Simulation summary

When a surface Ru atom (bonded to 6 Al and 4 Ru, and to Si and I of the adsorbate; 0.2 Å above the adsorbate-free surface's top heavy atom) beside reacted SiH2I2 (split into SiH (on Ru), H (on Ru), I (on Ru) and I (on Al and Ru)) on bare RuAl(110) (coverage 1.00 per nm²) is calculated with r2SCAN on r2SCAN+rVV10 geometries (remark: other products may be lower), the ground-state Bader charge of Ru is -1.75 e and the final-state Bader charge of Ru, including the core-hole charge is -1.59 e.
When a Ru atom (bonded to 10 C) of intact adsorbed RuCp2 on Ru(0001), with a quarter layer of O in hcp hollows (2×2) (coverage 0.99 per nm²) is calculated with r2SCAN on r2SCAN+rVV10 geometries, the ground-state Bader charge of Ru is 0.62 e, the final-state Bader charge of Ru, including the core-hole charge is 0.36 e and the Bader electrons gained by the adsorbate upon core-hole creation (overestimates the charge transfer) is 0.58.